First-principles data

Crystal & Space group & Theory & Result & lab value \\
\hline
orthorhombic Co2 Cu1 F8 Sr1 & Cmmm & r2SCAN+U shifted to the HSE06 gap & static refractive index n(0) 1.51; ion-clamped dielectric constant 2.28; refractive index n (λ = 589 nm) 1.53; long-wavelength birefringence 0.071; optical birefringence at 589 nm 0.086; Abbe number 43 & - \\
orthorhombic Bi2 Cs1 K1 Pt1 & Pmma & r2SCAN+rVV10 shifted to the HSE06 gap & static refractive index n(0) 3.84; ion-clamped dielectric constant 14.8; refractive index n (λ = 589 nm) 2.76; long-wavelength birefringence 1.732; optical birefringence at 589 nm 0.705; E$_{onset}$ (direct absorption, α = 1/μm) 0.56 eV & - \\
tetragonal Na1 Nb1 Rb2 Te4 & I$\bar{4}$2m & r2SCAN+rVV10 shifted to the HSE06 gap & static refractive index n(0) 2.54; ion-clamped dielectric constant 6.46; refractive index n (λ = 589 nm) 3.11; long-wavelength birefringence 0.018; optical birefringence at 589 nm 0.064; E$_{onset}$ (direct absorption, α = 1/μm) 1.58 eV & - \\
monoclinic Np1 Pb1 S4 Tl2 & P2/m & r2SCAN+rVV10 shifted to the HSE06 gap & static refractive index n(0) 2.85; ion-clamped dielectric constant 8.11; refractive index n (λ = 589 nm) 3.15; long-wavelength birefringence 0.061; optical birefringence at 589 nm 0.138; E$_{onset}$ (direct absorption, α = 1/μm) 1.79 eV & - \\
monoclinic sodium iron double molybdate (NaFeMo$_2$O$_8$) & C2/c & r2SCAN+U shifted to the HSE06 gap & static refractive index n(0) 1.98; ion-clamped dielectric constant 3.94; refractive index n (λ = 589 nm) 2.05; long-wavelength birefringence 0.010; optical birefringence at 589 nm 0.008; Abbe number 20 & - \\
Y2PbAt2 & R-3m & r2SCAN+rVV10 shifted to the HSE06 gap & static refractive index n(0) 3.42; ion-clamped dielectric constant 11.7; refractive index n (λ = 589 nm) 2.57; long-wavelength birefringence 0.649; optical birefringence at 589 nm 1.689; E$_{onset}$ (direct absorption, α = 1/μm) 1.02 eV & - \\
triclinic C$_{12}$H$_{10}$N$_2$O$_3$ & P$\bar{1}$ & r2SCAN+rVV10 shifted to the HSE06 gap & static refractive index n(0) 1.82; ion-clamped dielectric constant 3.31; refractive index n (λ = 589 nm) 1.89; long-wavelength birefringence 0.445; optical birefringence at 589 nm 0.534; Abbe number 13 & - \\
trigonal Cd1 Cl6 Mg1 Sr1 & P$\bar{3}$1c & r2SCAN+rVV10 shifted to the HSE06 gap & static refractive index n(0) 1.72; ion-clamped dielectric constant 2.97; refractive index n (λ = 589 nm) 1.75; long-wavelength birefringence 0.015; optical birefringence at 589 nm 0.016; Abbe number 44 & - \\
C3H10N2O3 & P21/c & r2SCAN+rVV10 shifted to the HSE06 gap & static refractive index n(0) 1.58; ion-clamped dielectric constant 2.50; refractive index n (λ = 589 nm) 1.59; long-wavelength birefringence 0.082; optical birefringence at 589 nm 0.087; Abbe number 66 & - \\
Bi10O12(SeO4)3 & C2 & r2SCAN shifted to the HSE06 gap + spin-orbit coupling & static refractive index n(0) 2.20; ion-clamped dielectric constant 4.84; refractive index n (λ = 589 nm) 2.29; long-wavelength birefringence 0.093; optical birefringence at 589 nm 0.113; Abbe number 19 & - \\
rhombohedral CmAlH$_6$ & R$\bar{3}$m & r2SCAN shifted to the HSE06 gap & static refractive index n(0) 2.46; ion-clamped dielectric constant 6.06; refractive index n (λ = 589 nm) 2.63; long-wavelength birefringence 0.013; optical birefringence at 589 nm 0.036; Abbe number 11 & - \\
tetragonal Ba2 Cr1 O6 W1 & I4/mmm & r2SCAN+U shifted to the HSE06 gap & static refractive index n(0) 2.24; ion-clamped dielectric constant 5.00; refractive index n (λ = 589 nm) 2.38; long-wavelength birefringence 0.105; optical birefringence at 589 nm 0.124; E$_{onset}$ (direct absorption, α = 1/μm) 2.28 eV & - \\
tetragonal Br4 Ca1 H4 Sr3 & P4mm & r2SCAN+rVV10 shifted to the HSE06 gap & static refractive index n(0) 1.92; ion-clamped dielectric constant 3.69; refractive index n (λ = 589 nm) 1.96; long-wavelength birefringence 0.002; optical birefringence at 589 nm 0.006; Abbe number 30 & - \\
tetragonal Ca1 K2 Sb2 Yb1 & P$\bar{4}$m2 & r2SCAN+rVV10 shifted to the HSE06 gap & static refractive index n(0) 2.33; ion-clamped dielectric constant 5.43; refractive index n (λ = 589 nm) 2.58; long-wavelength birefringence 0.089; optical birefringence at 589 nm 0.152; E$_{onset}$ (direct absorption, α = 1/μm) 1.90 eV & - \\
orthorhombic Fe1 In1 O3 & Pnma & r2SCAN+U shifted to the HSE06 gap & static refractive index n(0) 2.24; ion-clamped dielectric constant 5.04; refractive index n (λ = 589 nm) 2.35; long-wavelength birefringence 0.048; optical birefringence at 589 nm 0.049; Abbe number 15 & - \\
trigonal Br6 Ca1 Cs1 Dy1 & P$\bar{3}$1c & r2SCAN+rVV10 shifted to the HSE06 gap & static refractive index n(0) 1.70; ion-clamped dielectric constant 2.88; refractive index n (λ = 589 nm) 1.73; long-wavelength birefringence 0.002; optical birefringence at 589 nm 0.003; Abbe number 33 & - \\
orthorhombic Ag2 F4 Mg1 & Cmmm & r2SCAN shifted to the HSE06 gap & static refractive index n(0) 1.56; ion-clamped dielectric constant 2.45; refractive index n (λ = 589 nm) 1.59; long-wavelength birefringence 0.054; optical birefringence at 589 nm 0.059; Abbe number 36 & - \\
La3SbO7 & Cmcm & r2SCAN shifted to the HSE06 gap & static refractive index n(0) 1.97; ion-clamped dielectric constant 3.88; refractive index n (λ = 589 nm) 2.00; long-wavelength birefringence 0.016; optical birefringence at 589 nm 0.018; Abbe number 40 & - \\
triclinic tungstia & - & r2SCAN shifted to the HSE06 gap & static refractive index n(0) 2.28; ion-clamped dielectric constant 5.18; refractive index n (λ = 589 nm) 2.38; long-wavelength birefringence 0.106; optical birefringence at 589 nm 0.142; Abbe number 16 & WO3 (P21/c): refractive index 2.5 (single crystal, 298 K, mean of principal indices, modified Chaulnes method), electronic permittivity 5 (300 K), size of the birefringence 0.42 (single crystal, 298 K, maximum birefringence, modified Chaulnes method) \\
monoclinic Br1 In1 O8 S2 & C2/m & r2SCAN shifted to the HSE06 gap & static refractive index n(0) 1.64; ion-clamped dielectric constant 2.69; refractive index n (λ = 589 nm) 1.66; long-wavelength birefringence 0.246; optical birefringence at 589 nm 0.274; Abbe number 39 & - \\
trigonal Br6 Cs1 Ga1 Zr1 & P$\bar{3}$1c & r2SCAN+rVV10 shifted to the HSE06 gap & static refractive index n(0) 1.95; ion-clamped dielectric constant 3.80; refractive index n (λ = 589 nm) 2.13; long-wavelength birefringence 0.157; optical birefringence at 589 nm 0.317; Abbe number 4.0 & - \\
triclinic Cu1 F6 Mo1 & P$\bar{1}$ & r2SCAN+U shifted to the HSE06 gap & static refractive index n(0) 1.75; ion-clamped dielectric constant 3.08; refractive index n (λ = 589 nm) 1.99; long-wavelength birefringence 0.136; optical birefringence at 589 nm 0.466; E$_{onset}$ (direct absorption, α = 1/μm) 2.25 eV & - \\
Ac2MgZrO6 & P21/c & r2SCAN shifted to the HSE06 gap & static refractive index n(0) 2.01; ion-clamped dielectric constant 4.05; refractive index n (λ = 589 nm) 2.05; long-wavelength birefringence 0.019; optical birefringence at 589 nm 0.021; Abbe number 46 & - \\
La2WTe6O18 & P3c1 & r2SCAN+rVV10 shifted to the HSE06 gap & static refractive index n(0) 2.15; ion-clamped dielectric constant 4.64; refractive index n (λ = 589 nm) 2.23; long-wavelength birefringence 0.072; optical birefringence at 589 nm 0.087; Abbe number 22 & - \\